First-principles data

vacuum-separated HfO₂ (001) slab containing 6 cation layers and constructed from the monoclinic structure (space group P21/c), 2×1 cell, bare, doped with 1 Ce for Hf per 53 Å² cell, dopants in the middle layers by LDA on r2SCAN+rVV10 geometries (remark: not checked against measurements) => doping energy per Ce atom, fluorite CeO₂ source and m-HfO₂ sink 0.853 eV per Ce, size of the change in the vacuum-level discontinuity caused by doping 0.01 eV
freestanding Hf₀.₅Zr₀.₅O₂ membrane with (001) faces and 6 cation layers, derived from the polar oIII polymorph (Pca2_1), polar axis c, Hf and Zr in alternate planes, 1×2 cell, with 2 × (OH⁻ added on the positive face and H⁺ added on the negative face), doped with 1 Ce for Hf per 53 Å² cell, dopants in the outermost cation layer at the polarization's negative face by LDA on r2SCAN+rVV10 geometries (remark: not checked against measurements) => doping energy per Ce atom, fluorite CeO₂ source and m-HfO₂ sink -0.542 eV per Ce
a free-standing (001) film of 6 cation layers cut from monoclinic (P21/c) ZrO2, 2×1 cell, bare, doped with 1 Ce for Zr per 54 Å² cell, dopants in the second cation layer by LDA on r2SCAN+rVV10 geometries (remark: not checked against measurements) => doping energy per Ce atom, fluorite CeO₂ source and m-ZrO₂ sink 0.141 eV per Ce, vacuum-level step change ΔΔE_vac (doped minus undoped, dopant side minus opposite side) 0.07 eV